First-principles data

Formula & Case & Functional & Remark & Result \\
\hline
Si₂N₂O (amorphous) & one Ne atom, energetically preferred site in one glass model, centered 3.19 Å from the nearest atom of the unperturbed network, closest approach Ne–O at 3.19 Å, guest at rest & r2SCAN+rVV10 & a learned potential made the glass & Ne Bader charge -0.02 e; displacement of the most displaced atom of the amorphous host 0.00 angstrom; strain energy stored in the glass 0.00 eV \\
*CH₃CHCH₂ → *CH₂CHCH₂ + *H on CO*-precovered Rh(111), 9.9 CO* nm⁻² & slab cell with a surface area of 1.01 nm² & harmonic transition-state theory on r2SCAN+rVV10//rev-vdW-DF2 & the same calculation in rev-vdW-DF2 missed its lab check on clean surfaces' barriers; the slab's lower magnetic state isn't used & lg(k_fwd/s⁻¹) at 200 °C 10.7; lg(k_fwd/s⁻¹) at 300 °C 11.0; lg(k_fwd/s⁻¹) at 400 °C 11.2; log10 of the reverse rate constant in s⁻¹ at 300 °C, per site at unit coverages 8.0 \\